Relaxed structures from a DFT study of the etch step (*Ge)2(*GeH)Ge(OH) + HF(g) + HF(g) → (*Ge)(*GeH)GeF(OH) + *GeH + HF(g) (HF breaking the Ge-Ge back bond, with a second HF as the proton's relay) on Ge(100)-(2×1), with one OH and one H on each dimer, and every OH on the same side of the row

They can include metastable forms, forms that only their symmetry keeps from distorting, and reference structures, such as a clean host or a free molecule. Many lattices were held, and may come from another functional. Learned potentials proposed many of the starting structures, and made any amorphous part.

A slab (1 F, 56 Ge, 25 H and 4 O atoms), relaxed in r2SCAN+rVV10 with the first 32 atoms held:
86
Lattice="11.3135 0 0 0 11.3135 0 0 0 27.5" pbc="T T F"
H 3.679 0.85 6.012
H 9.329 0.845 6
H 4.81 1.982 6.005
H 10.466 1.981 6.005
H 0.845 3.673 6
H 6.507 3.678 6.012
H 1.98 4.81 6.005
H 7.639 4.811 6.005
H 3.673 6.502 6
H 9.335 6.507 6.012
H 4.809 7.637 6.005
H 10.467 7.639 6.005
H 0.85 9.335 6.012
H 6.502 9.33 6
H 1.982 10.467 6.005
H 7.637 10.466 6.005
Ge 2.828 0 6.94
Ge 8.485 0 6.94
Ge 0 2.828 6.94
Ge 5.657 2.828 6.94
Ge 2.828 5.657 6.94
Ge 8.485 5.657 6.94
Ge 0 8.485 6.94
Ge 5.657 8.485 6.94
Ge 1.414 1.414 8.354
Ge 7.071 1.414 8.354
Ge 4.243 4.243 8.354
Ge 9.899 4.243 8.354
Ge 1.414 7.071 8.354
Ge 7.071 7.071 8.354
Ge 4.243 9.899 8.354
Ge 9.899 9.899 8.354
Ge 5.655 0.018 9.756
Ge 11.289 0.022 9.763
Ge 8.5 2.807 9.767
Ge 2.813 2.85 9.778
Ge 0.039 5.625 9.773
Ge 5.631 5.676 9.765
Ge 2.847 8.458 9.762
Ge 8.467 8.501 9.758
Ge 7.048 4.226 11.105
Ge 9.9 7.049 11.093
Ge 1.413 9.895 11.09
Ge 4.236 1.436 11.151
Ge 7.07 9.942 11.188
Ge 9.902 1.421 11.257
Ge 1.449 4.244 11.297
Ge 4.245 7.072 11.261
Ge 8.469 5.635 12.457
Ge 0.022 8.447 12.45
Ge 2.8 11.307 12.487
Ge 5.679 2.834 12.552
Ge 5.646 8.574 12.624
Ge 11.311 2.832 12.727
Ge 8.49 11.286 12.684
Ge 2.879 5.663 12.792
Ge 7.156 7.128 13.862
Ge 1.426 1.303 14.044
Ge 7.009 1.4 14.041
Ge 9.812 4.32 14.024
Ge 9.971 9.79 13.966
Ge 4.152 9.963 14.021
Ge 1.335 7.131 14.053
Ge 4.321 4.118 14.165
H 6.154 6.23 14.605
Ge 9.001 7.953 15.236
Ge 5.122 0.474 15.318
Ge 3.289 2.204 15.31
Ge 8.152 3.113 15.349
Ge 10.771 6.168 15.304
Ge 2.301 8.992 15.306
Ge 0.481 10.732 15.284
Ge 6.103 4.388 15.941
H 8.709 2.592 16.694
H 5.5 0.07 16.758
H 11.111 5.807 16.765
H 2.689 8.624 16.754
O 2.72 2.609 16.95
F 6.543 5.841 16.877
O 8.593 8.571 16.878
O 11.245 11.178 16.932
H 10.542 10.578 17.218
O 5.364 3.463 17.317
H 8.017 7.945 17.337
H 3.494 2.964 17.422
H 5.861 3.619 18.129

A slab (1 F, 56 Ge, 25 H and 4 O atoms), relaxed in r2SCAN+rVV10 with the first 32 atoms held:
86
Lattice="11.3135 0 0 0 11.3135 0 0 0 27.5" pbc="T T F"
H 3.679 0.85 6.012
H 9.329 0.845 6
H 4.81 1.982 6.005
H 10.466 1.981 6.005
H 0.845 3.673 6
H 6.507 3.678 6.012
H 1.98 4.81 6.005
H 7.639 4.811 6.005
H 3.673 6.502 6
H 9.335 6.507 6.012
H 4.809 7.637 6.005
H 10.467 7.639 6.005
H 0.85 9.335 6.012
H 6.502 9.33 6
H 1.982 10.467 6.005
H 7.637 10.466 6.005
Ge 2.828 0 6.94
Ge 8.485 0 6.94
Ge 0 2.828 6.94
Ge 5.657 2.828 6.94
Ge 2.828 5.657 6.94
Ge 8.485 5.657 6.94
Ge 0 8.485 6.94
Ge 5.657 8.485 6.94
Ge 1.414 1.414 8.354
Ge 7.071 1.414 8.354
Ge 4.243 4.243 8.354
Ge 9.899 4.243 8.354
Ge 1.414 7.071 8.354
Ge 7.071 7.071 8.354
Ge 4.243 9.899 8.354
Ge 9.899 9.899 8.354
Ge 5.668 0.013 9.753
Ge 11.289 0.02 9.762
Ge 8.497 2.803 9.765
Ge 2.814 2.852 9.776
Ge 0.036 5.637 9.776
Ge 5.63 5.675 9.765
Ge 2.841 8.453 9.764
Ge 8.471 8.498 9.761
Ge 4.257 1.442 11.132
Ge 7.048 4.223 11.101
Ge 9.902 7.061 11.111
Ge 1.399 9.883 11.092
Ge 7.081 9.939 11.195
Ge 9.895 1.414 11.254
Ge 1.449 4.254 11.289
Ge 4.244 7.07 11.261
Ge 2.832 11.292 12.436
Ge 8.473 5.623 12.451
Ge 11.31 8.475 12.499
Ge 5.678 2.839 12.556
Ge 5.656 8.564 12.617
Ge 11.295 2.847 12.702
Ge 8.492 11.284 12.704
Ge 2.876 5.662 12.797
Ge 7.149 7.099 13.849
Ge 1.441 1.302 13.941
Ge 7.01 1.409 14.042
Ge 9.801 4.31 14.034
Ge 4.164 9.959 13.997
Ge 1.326 7.128 14.06
Ge 9.942 9.803 14.067
Ge 4.339 4.14 14.18
H 6.148 6.217 14.601
Ge 3.293 2.195 15.228
Ge 0.548 10.776 15.248
Ge 5.12 0.466 15.303
Ge 10.764 6.161 15.308
Ge 8.958 7.913 15.272
Ge 2.319 8.99 15.286
Ge 8.148 3.107 15.375
Ge 6.077 4.303 16.02
H 5.465 0.064 16.75
H 8.743 2.553 16.687
H 2.707 8.66 16.745
H 11.115 5.785 16.764
O 0.297 0.191 16.886
O 2.807 2.7 16.905
F 6.394 5.824 16.884
O 8.445 8.376 16.928
H 2.164 2.082 17.28
O 5.521 3.243 17.332
H 7.807 7.727 17.258
H 4.554 3.19 17.452
H 11.132 10.916 17.482
